Formula	Symmetry	Functional	Calculated VBM–CBM gap [eV]
GeNa2O4Zn	#7	DFT-HSE06	4.6